At the v2-sregTM level, ScSbSe in P4/nmm, no. 129 (+4.5% uniaxial deformation along [001]) shows an average DOS within approximately ±0.2 eV of the Fermi level of 0.431 states/eV per atom.
According to r2SCAN meta-GGA, PbGe₂Te₃ in Cm, no. 8 (+2% biaxial strain parallel to (001), zero out-of-plane strain) (remark: doubtful) has a static relative permittivity of 41.
At the r2SCAN+D3(BJ) level, Sr₃Ga₃Ge₂SbO₁₄ in P321, no. 150 (+3% biaxial strain parallel to (0001)) shows an E(ε) − E(0) of 12.18 meV/atom and a mean in-plane normal stress in the tension-positive convention of 4.653 GPa.
According to r2SCAN meta-GGA, In₃BN₂P₂ in P4̄m2, no. 115 (+0.75% biaxial strain parallel to (001)) has a perpendicular strain ε⊥ along the (001) normal of -0.728 %.
According to DFT (PBEsol), Zn₂SeTe in P3m1, no. 156 (at p = 0.5 GPa) has a cell volume per atom of 25 A^3/atom.
According to BEEF-vdW, ScNb₂Zn in P4/mmm, no. 123 (remark: without LO-TO splitting) has a highest-frequency Γ mode without LO–TO splitting of 246 cm⁻¹.
At the r2SCAN meta-GGA level, TaZrVN3 in P-6 (on the lattice of TaNbVN3) shows a phonon resistivity ρph perpendicular to c at T = 300 K of 55.08 μΩ·cm, a c-axis electron-phonon resistivity at 300 K of 40.87 μΩ·cm, a λe-ph of 0.521 and an electronic mean free path ℓ at 300 K of 4.660 nm.
At the G0W0+BSE level, NaAgF6 in R-3 shows a binding energy of the lowest zero-momentum exciton of 3.799 eV and an energy of the first bright exciton of 4.201 eV.